Calculated properties

At the r2SCAN level, a solute Sc atom at the [001] symmetric tilt CSL boundary Σ17(410) in fcc Cu (substitutional at the most compressed Cu site, one solute per 0.79 nm²) (remark: this method missed its lab check) shows a dopant or impurity segregation energy, bulk Cu substitutional site as zero (negative if trapped) of 0.74 eV.